With r2SCAN meta-GGA, we obtain for an In atom (bonded to 5 O; 3.37 Å from the defect) at an O vacancy holding two H (charge 0; as two H on metals; the missing O was bonded to 2 In and 2 Ga; nearest metals Ga at 2.2 Å, In at 2.3 Å, In at 2.4 Å, Ga at 2.5 Å and In at 3.4 Å) in a-In–Ga–Zn–O with cation ratio In:Ga:Zn = 2:3:1 (remark: not checked against measurements; a learned potential made the glass; with the core hole its sign may differ) an initial-state In 1s core-level shift (CLS) from the mean In binding energy in the defect-free film of 0.21 eV and an initial-state chemical shift of the In 1s XPS binding energy from the same atom's defect-free value of 0.02 eV. Calculations on an In atom (bonded to 6 O; 3.43 Å from the defect) at interstitial H (charge +1; as a hydroxyl; nearest metals Ga at 2.5 Å, In at 2.6 Å, In at 2.9 Å, Ga at 3.1 Å and Ga at 3.2 Å) in amorphous indium gallium oxide with an atomic In:Ga ratio of 1:1 with r2SCAN meta-GGA (remark: not checked against measurements; a learned potential made the glass; without the cell's charged background, about 0.2 eV higher per unit of positive charge; with the core hole its sign may differ) yield an initial-state In 1s core-level shift (CLS) from the mean In binding energy in the defect-free film of -0.03 eV and an initial-state chemical shift of the In 1s XPS binding energy from the same atom's defect-free value of 0.05 eV. Calculations on an In atom (bonded to 5 O; 3.64 Å from the defect) at an O vacancy holding two H (charge +2; as one H on metal and a hydroxyl; the missing O was bonded to 2 In and 2 Zn; nearest metals Zn at 2.2 Å, In at 2.2 Å, Zn at 2.3 Å, In at 2.6 Å and In at 2.9 Å) in amorphous In-Zn oxide (In:Zn = 2:1) with r2SCAN meta-GGA (remark: not checked against measurements; a learned potential made the glass; includes a lasting rearrangement of the glass; without the cell's charged background, about 0.2 eV higher per unit of positive charge; with the core hole its sign may differ) yield an initial-state In 1s core-level shift (CLS) from the mean In binding energy in the defect-free film of 0.20 eV and an initial-state chemical shift of the In 1s XPS binding energy from the same atom's defect-free value of 0.15 eV. With r2SCAN meta-GGA, we obtain for an In atom (bonded to 4 O and 1 H; to 5 O without the defect; 1.89 Å from the defect) at two interstitial H from a split H2 (charge 0; as one H on metal and a hydroxyl; the metals nearest to either H are Zn at 1.9 Å, In at 1.9 Å, Ga at 2.4 Å, In at 2.5 Å and Zn at 3.2 Å) in InGaZnO4 in a low-density amorphous state at 4.75 g/cm³ (remark: not checked against measurements; a learned potential made the glass; with the core hole its sign may differ) an initial-state In 1s core-level shift (CLS) from the mean In binding energy in the defect-free film of 0.37 eV and an initial-state chemical shift of the In 1s XPS binding energy from the same atom's defect-free value of 0.03 eV. With r2SCAN meta-GGA, we obtain for an In atom (bonded to 6 O; 2.82 Å from the defect) at interstitial H (charge -1; as a hydroxyl; nearest metals Zn at 2.4 Å, Ga at 2.4 Å, In at 2.6 Å, In at 2.8 Å and Zn at 3.0 Å) in a-In–Ga–Zn–O with cation ratio In:Ga:Zn = 2:1:3 (remark: not checked against measurements; a learned potential made the glass; metals trap two of the electrons, and in HSE06 such forms are almost never as stable as charge +1; without the cell's charged background, about 0.2 eV higher per unit of positive charge; with the core hole its sign may differ) an initial-state In 1s core-level shift (CLS) from the mean In binding energy in the defect-free film of -0.15 eV and an initial-state chemical shift of the In 1s XPS binding energy from the same atom's defect-free value of 0.08 eV. With r2SCAN meta-GGA, we obtain for an In atom (bonded to 4 O; 3.83 Å from the defect) at an O vacancy holding one H (charge -1; as H on metal; the missing O was bonded to 1 In, 1 Ga and 1 Zn; nearest metals Ga at 1.8 Å, Zn at 1.9 Å, Zn at 2.5 Å, In at 2.7 Å and Ga at 3.6 Å) in a-In–Ga–Zn–O with cation ratio In:Ga:Zn = 2:1:2 (remark: not checked against measurements; a learned potential made the glass; it may ionize in a larger cell; metals trap two of the electrons, and in HSE06 such forms are almost never as stable as charge +1; without the cell's charged background, about 0.2 eV higher per unit of positive charge; with the core hole its sign may differ) an initial-state In 1s core-level shift (CLS) from the mean In binding energy in the defect-free film of 0.01 eV and an initial-state chemical shift of the In 1s XPS binding energy from the same atom's defect-free value of -0.13 eV. With r2SCAN meta-GGA, we obtain for an In atom (bonded to 5 O; 3.45 Å from the defect) at interstitial H (charge -1; as H on metal; nearest metals In at 1.8 Å, Ga at 2.3 Å, Ga at 2.5 Å, In at 3.0 Å and In at 3.1 Å) in amorphous In-Ga oxide (In:Ga = 1:2) (remark: not checked against measurements; a learned potential made the glass; usually not the lowest form at this charge; without the cell's charged background, about 0.2 eV higher per unit of positive charge; with the core hole its sign may differ) an initial-state In 1s core-level shift (CLS) from the mean In binding energy in the defect-free film of 0.26 eV and an initial-state chemical shift of the In 1s XPS binding energy from the same atom's defect-free value of -0.15 eV. With r2SCAN meta-GGA, we obtain for an In atom (bonded to 5 O; 3.94 Å from the defect) at an O vacancy (charge +2; the missing O was bonded to 3 In; nearest metals In at 2.3 Å, In at 2.6 Å, Ga at 2.9 Å, In at 3.3 Å and Ga at 3.4 Å) in amorphous indium gallium oxide with an atomic In:Ga ratio of 2:1 (remark: not checked against measurements; a learned potential made the glass; without the cell's charged background, about 0.2 eV higher per unit of positive charge; with the core hole its sign may differ) an initial-state In 1s core-level shift (CLS) from the mean In binding energy in the defect-free film of -0.33 eV and an initial-state chemical shift of the In 1s XPS binding energy from the same atom's defect-free value of 0.11 eV. With r2SCAN meta-GGA, we obtain for an In atom (bonded to 6 O; 3.66 Å from the defect) at interstitial H (charge +1; as a hydroxyl; nearest metals Ga at 2.4 Å, In at 2.6 Å, Ga at 2.7 Å, Ga at 2.7 Å and In at 3.2 Å) in a-In–Ga–Zn–O with cation ratio In:Ga:Zn = 3:2:1 (remark: not checked against measurements; a learned potential made the glass; without the cell's charged background, about 0.2 eV higher per unit of positive charge; with the core hole its sign may differ) an initial-state In 1s core-level shift (CLS) from the mean In binding energy in the defect-free film of 0.15 eV and an initial-state chemical shift of the In 1s XPS binding energy from the same atom's defect-free value of 0.08 eV. With r2SCAN meta-GGA, we obtain for an In atom (neighbours O at 2.06, 2.13, 2.27 and 2.30 Å; H at 1.82 Å; nearest metal Zn at 3.29 Å; 1.82 Å from the defect) at an O vacancy holding one H (charge -1; as H on metal; the missing O was bonded to 4 In; nearest metals In at 2.0 Å, In at 2.2 Å, In at 2.3 Å, In at 2.4 Å and Zn at 3.3 Å) in amorphous indium zinc oxide with an atomic In:Zn ratio of 5:1 (remark: not checked against measurements; a learned potential made the glass; it may ionize in a larger cell; metals trap two of the electrons, and in HSE06 such forms are almost never as stable as charge +1; without the cell's charged background, about 0.2 eV higher per unit of positive charge; with the core hole its sign may differ) an initial-state In 1s core-level shift (CLS) from the mean In binding energy in the defect-free film of 0.44 eV and an initial-state chemical shift of the In 1s XPS binding energy from the same atom's defect-free value of 0.09 eV. With r2SCAN meta-GGA, we obtain for an In atom (bonded to 5 O; 2.22 Å from the defect) at an O vacancy holding one H (charge +1; as H on metal; the missing O was bonded to 2 In and 2 Zn; nearest metals Zn at 1.9 Å, Zn at 2.0 Å, In at 2.2 Å, In at 2.4 Å and Ga at 3.3 Å) in a-In–Ga–Zn–O with cation ratio In:Ga:Zn = 5:1:3 (remark: not checked against measurements; a learned potential made the glass; without the cell's charged background, about 0.2 eV higher per unit of positive charge; with the core hole its sign may differ) an initial-state In 1s core-level shift (CLS) from the mean In binding energy in the defect-free film of 0.48 eV and an initial-state chemical shift of the In 1s XPS binding energy from the same atom's defect-free value of 0.17 eV. With r2SCAN meta-GGA, we obtain for an In atom (neighbours O at 2.10, 2.11, 2.20 and 2.21 Å; H at 1.82 Å; nearest metal In at 3.24 Å; 1.82 Å from the defect) at an O vacancy with one H 3.9 Å away (charge +1; as H on metal; the missing O was bonded to 1 In and 3 Zn; the metals nearest to the vacant site are Zn at 2.0 Å, Zn at 2.1 Å, Zn at 2.4 Å, In at 2.5 Å and In at 3.0 Å) in a-In–Ga–Zn–O with cation ratio In:Ga:Zn = 3:1:1 (remark: not checked against measurements; a learned potential made the glass; without the cell's charged background, about 0.2 eV higher per unit of positive charge; with the core hole its sign may differ) an initial-state In 1s core-level shift (CLS) from the mean In binding energy in the defect-free film of 0.44 eV and an initial-state chemical shift of the In 1s XPS binding energy from the same atom's defect-free value of 0.35 eV. With r2SCAN meta-GGA, we obtain for an In atom (bonded to 5 O; to 6 O without the defect; 2.39 Å from the defect) at an O vacancy (charge +2; the missing O was bonded to 2 In and 2 Zn; nearest metals Zn at 2.1 Å, Zn at 2.3 Å, In at 2.4 Å, In at 2.4 Å and Zn at 2.8 Å) in amorphous indium zinc oxide with an atomic In:Zn ratio of 1:2 (remark: not checked against measurements; a learned potential made the glass; includes a lasting rearrangement of the glass; without the cell's charged background, about 0.2 eV higher per unit of positive charge; with the core hole its sign may differ) an initial-state In 1s core-level shift (CLS) from the mean In binding energy in the defect-free film of 0.05 eV and an initial-state chemical shift of the In 1s XPS binding energy from the same atom's defect-free value of 0.24 eV. With r2SCAN meta-GGA, we obtain for an In atom (bonded to 5 O; 3.34 Å from the defect) at interstitial H (charge +1; as a hydroxyl; nearest metals Ga at 2.7 Å, Ga at 2.7 Å, In at 2.8 Å, In at 2.8 Å and In at 3.0 Å) in amorphous In-Ga-Zn oxide (In:Ga:Zn = 4:1:1) (remark: not checked against measurements; a learned potential made the glass; without the cell's charged background, about 0.2 eV higher per unit of positive charge; with the core hole its sign may differ) an initial-state In 1s core-level shift (CLS) from the mean In binding energy in the defect-free film of 0.43 eV and an initial-state chemical shift of the In 1s XPS binding energy from the same atom's defect-free value of 0.07 eV.